Calculated properties

rhombohedral Al5N2P3 (R3m); BEEF-vdW; softest optical mode frequency at q = 0 (negative if unstable): 78.15 cm⁻¹
trigonal Ca2PH (P-3m1); r²SCAN; softest optical mode frequency at q = 0 (negative if unstable): -451.1 cm⁻¹
tetragonal LaAs2O4I (P4/mmm); SevenNet-0 (machine-learned potential); softest optical mode frequency at q = 0 (negative if unstable): -293.4 cm⁻¹
Nb3Co4Zn (R-3m); MACE-MPA-0 (machine-learned potential); softest optical mode frequency at q = 0 (negative if unstable): 47.47 cm⁻¹
monoclinic TiZrMg2O6 (C2/m); r2SCAN+D3(BJ)-ATM; softest optical mode frequency at q = 0 (negative if unstable): -140.8 cm⁻¹; mean clamped-ion dielectric constant: 4.785; long-wavelength refractive index n∞ averaged over polarisation directions: 2.188
cubic AgPt6Mg (Fm-3m); EAM (force field); softest optical mode frequency at q = 0 (negative if unstable): 57.26 cm⁻¹
orthorhombic Mn2B2Si (Cmmm); HSE06; softest optical mode frequency at q = 0 (negative if unstable): 158.6 cm⁻¹
tetragonal CuPtZr4 (I422); HSE06; softest optical mode frequency at q = 0 (negative if unstable): 102.6 cm⁻¹
Zr2AgCu (P4/mmm); HSE06; softest optical mode frequency at q = 0 (negative if unstable): 97.48 cm⁻¹
trigonal V2ZrTa2N5 (P3m1); PET-OMAD-S (machine-learned potential); softest optical mode frequency at q = 0 (negative if unstable): 78.73 cm⁻¹
CoAg7 (I4/mmm), on the lattice of CoPd7; MACE-MPA-0 (machine-learned potential); softest optical mode frequency at q = 0 (negative if unstable): 103.8 cm⁻¹
hexagonal AuCaSb (P6_3mc), +2.4% uniaxial strain along [1-100], other dimensions held; PET-OMat-S (machine-learned potential); softest optical mode frequency at q = 0 (negative if unstable): 38.75 cm⁻¹